vdW-DF3-opt2 predicts that the Ti4RhAg(110) surface (space group P4/mmm) (slab thickness = 8.5 Å) (remark: doubtful: it includes the strain energy of another functional's geometry) has a γ_surf of 2.22 J/m2.

HSE gives the Sr2IrN2(001) surface (space group I4/mmm) (slab thickness = 18.6 Å) (remark: doubtful: it includes the strain energy of another functional's geometry) a γ_surf of 0.71 J/m2.

MACE-MPA-0 (machine-learned potential) gives the TiMo2(110) surface (space group I4/mmm) (slab thickness = 4.4 Å) a γ_surf of 2.27 J/m2.

DFT-LDA gives the RuIr(001) surface (space group Pmma) (slab thickness = 18.8 Å) (remark: doubtful: it includes the strain energy of another functional's geometry) a γ_surf of 3.32 J/m2.

DFT-LDA predicts that the FeN2(010) surface (space group Pnnm) (slab thickness = 4.6 Å) (remark: doubtful: it includes the strain energy of another functional's geometry) has a γ_surf of 1.47 J/m2.

r²SCAN gives the LaIrZn(11-20) surface (space group P-6m2) (slab thickness = 8.6 Å) a γ_surf of 1.06 J/m2.

PET-OMAD-S (machine-learned potential) gives the (010) surface of LiCaBi (space group Pnma) (11.7 Å film) a γ_surf of 0.69 J/m2.

r2SCAN+D3(BJ) predicts that the LiMgCl2Br(010) surface (space group P21/m) (slab thickness = 11.3 Å) has a γ_surf of 0.39 J/m2.

r²SCAN predicts that the Ru2CoAg(11-20) surface (space group P3m1) (slab thickness = 8.1 Å) (remark: doubtful) has a γ_surf of 2.18 J/m2.

GGA-PBEsol gives the HgTl2SnI4(010) surface (space group C2/m) (slab thickness = 4.6 Å) a γ_surf of 0.13 J/m2.

AM05 gives the Hf2Ta2CN3(11-20) surface (space group P-3m1) (slab thickness = 7.7 Å) (remark: doubtful: it includes the strain energy of another functional's geometry) a γ_surf of 3.16 J/m2.

HSE12 gives the AgCu3(110) surface (space group P4/mmm) (slab thickness = 9.5 Å) (remark: doubtful: it includes the strain energy of another functional's geometry) a γ_surf of 1.14 J/m2.